Computed values

InB5N6 (space group Cm); PBEsol; mean distance from B to its 4 nearest neighbours 1.663 Å